Computed values

HSE06 + spin-orbit coupling gives electrons in Ta3N5 (Cmcm) a highest power factor over relaxation time (300 K) of 7.3 ×10¹⁰ W/(m K² s), a highest power factor over relaxation time (600 K) of 22 ×10¹⁰ W/(m K² s) and a highest power factor over relaxation time (900 K) of 44 ×10¹⁰ W/(m K² s).
r2SCAN + spin-orbit coupling predicts that conduction electrons in triclinic Sn$_{5}$O$_{2}$(PO$_{4}$)$_{2}$ (No. 2) has a highest power factor over relaxation time (300 K) of 4.3 ×10¹⁰ W/(m K² s), a highest power factor over relaxation time (600 K) of 8.1 ×10¹⁰ W/(m K² s) and a highest power factor over relaxation time (900 K) of 11 ×10¹⁰ W/(m K² s).
r2SCAN + spin-orbit coupling gives conduction electrons in tetragonal Zr$_{2}$Pt$_{2}$InSb (No. 122) (remark: The undoped crystal's own electrons and holes change the coefficient by 10 μV/K or more up to 10¹⁸ per cm³ at 900 K, and the second set's often at heavier doping and lower temperature too. Those values hang on the gap, and on giving electrons and holes the same relaxation time. HSE06 gives these bands a gap of 1.16 eV) a highest power factor over relaxation time (300 K) of 14 ×10¹⁰ W/(m K² s), a highest power factor over relaxation time (600 K) of 30 ×10¹⁰ W/(m K² s) and a highest power factor over relaxation time (900 K) of 48 ×10¹⁰ W/(m K² s).
r2SCAN + spin-orbit coupling predicts that conduction electrons in tetragonal Sr$_{6}$N$_{2}$Te$_{3}$ (No. 139) (remark: The undoped crystal's own electrons and holes change the coefficient by 10 μV/K or more up to 10¹⁸ per cm³ at 900 K, and the second set's often at heavier doping and lower temperature too. Those values hang on the gap, and on giving electrons and holes the same relaxation time. r2SCAN usually makes a gap too narrow. HSE06 gives these bands a gap of 1.59 eV) has a highest power factor over relaxation time (300 K) of 5.6 ×10¹⁰ W/(m K² s), a highest power factor over relaxation time (600 K) of 14 ×10¹⁰ W/(m K² s) and a highest power factor over relaxation time (900 K) of 22 ×10¹⁰ W/(m K² s).
r2SCAN + spin-orbit coupling gives holes in orthorhombic BaTeS$_{3}$ (No. 62) a highest power factor over relaxation time (300 K) of 13 ×10¹⁰ W/(m K² s), a highest power factor over relaxation time (600 K) of 25 ×10¹⁰ W/(m K² s) and a highest power factor over relaxation time (900 K) of 33 ×10¹⁰ W/(m K² s).
r2SCAN + spin-orbit coupling predicts that holes in triclinic Li$_{4}$MoO$_{5}$ (No. 2) has a highest power factor over relaxation time (300 K) of 17 ×10¹⁰ W/(m K² s), a highest power factor over relaxation time (600 K) of 20 ×10¹⁰ W/(m K² s) and a highest power factor over relaxation time (900 K) of 21 ×10¹⁰ W/(m K² s).
r2SCAN + spin-orbit coupling predicts that conduction electrons in orthorhombic AgInSnS$_{4}$ (No. 74) (remark: The undoped crystal's own electrons and holes change the coefficient by 10 μV/K or more up to 10¹⁸ per cm³ at 900 K, and the second set's often at heavier doping and lower temperature too. Those values hang on the gap, and on giving electrons and holes the same relaxation time. r2SCAN usually makes a gap too narrow. HSE06 gives these bands a gap of 1.45 eV) has a highest power factor over relaxation time (300 K) of 3.1 ×10¹⁰ W/(m K² s), a highest power factor over relaxation time (600 K) of 11 ×10¹⁰ W/(m K² s) and a highest power factor over relaxation time (900 K) of 21 ×10¹⁰ W/(m K² s).
r2SCAN + spin-orbit coupling predicts that conduction electrons in triclinic KYHP$_{3}$O$_{10}$ (No. 2) has a highest power factor over relaxation time (300 K) of 3.0 ×10¹⁰ W/(m K² s), a highest power factor over relaxation time (600 K) of 8.3 ×10¹⁰ W/(m K² s) and a highest power factor over relaxation time (900 K) of 13 ×10¹⁰ W/(m K² s).
r2SCAN + spin-orbit coupling gives conduction electrons in orthorhombic dibismuth tritelluride (No. 42) (remark: The undoped crystal's own electrons and holes change the coefficient by 10 μV/K or more up to 10¹⁸ per cm³ at 300 K, up to 10¹⁹ at 600 K and up to 10²⁰ at 900 K, and the second set's often at heavier doping and lower temperature too. Those values hang on the gap, and on giving electrons and holes the same relaxation time. r2SCAN usually makes a gap too narrow. HSE06 gives these bands a gap of 0.18 eV) a highest power factor over relaxation time (with a coefficient of at least 100 microvolt per K, 900 K) of 13 ×10¹⁰ W/(m K² s).
r2SCAN + spin-orbit coupling predicts that conduction electrons in orthorhombic strontium thioaluminate (No. 70) has a highest power factor over relaxation time (300 K) of 7.0 ×10¹⁰ W/(m K² s), a highest power factor over relaxation time (600 K) of 17 ×10¹⁰ W/(m K² s) and a highest power factor over relaxation time (900 K) of 23 ×10¹⁰ W/(m K² s).
HSE06 + spin-orbit coupling gives electrons in Ga5As2PS3 (Pmm2) a highest power factor over relaxation time (with a coefficient of at least 100 microvolt per K, 300 K) of 3.4 ×10¹⁰ W/(m K² s), a highest power factor over relaxation time (with a coefficient of at least 100 microvolt per K, 600 K) of 13 ×10¹⁰ W/(m K² s) and a highest power factor over relaxation time (with a coefficient of at least 100 microvolt per K, 900 K) of 37 ×10¹⁰ W/(m K² s).
HSE06 + spin-orbit coupling gives conduction electrons in monoclinic hafnium trisulphide (No. 11) a highest power factor over relaxation time (with a coefficient of at least 100 microvolt per K, 900 K) of 30 ×10¹⁰ W/(m K² s).
HSE06 + spin-orbit coupling gives conduction electrons in thortveitite-type scandium digermanate (No. 12) a highest power factor over relaxation time (with a coefficient of at least 100 microvolt per K, 300 K) of 4.0 ×10¹⁰ W/(m K² s).
HSE06 + spin-orbit coupling gives conduction electrons in zincblende gallium monoarsenide a highest power factor over relaxation time (300 K) of 11 ×10¹⁰ W/(m K² s), a highest power factor over relaxation time (600 K) of 38 ×10¹⁰ W/(m K² s) and a highest power factor over relaxation time (900 K) of 79 ×10¹⁰ W/(m K² s).
HSE06 + spin-orbit coupling predicts that electrons in Mg6CdZnO8 (P4/mmm) has a highest power factor over relaxation time (300 K) of 2.4 ×10¹⁰ W/(m K² s), a highest power factor over relaxation time (600 K) of 6.6 ×10¹⁰ W/(m K² s) and a highest power factor over relaxation time (900 K) of 12 ×10¹⁰ W/(m K² s).
HSE06 + spin-orbit coupling gives conduction electrons in tetragonal BaHfN$_{2}$ (No. 129) a highest power factor over relaxation time (300 K) of 7.0 ×10¹⁰ W/(m K² s), a highest power factor over relaxation time (600 K) of 18 ×10¹⁰ W/(m K² s) and a highest power factor over relaxation time (900 K) of 36 ×10¹⁰ W/(m K² s).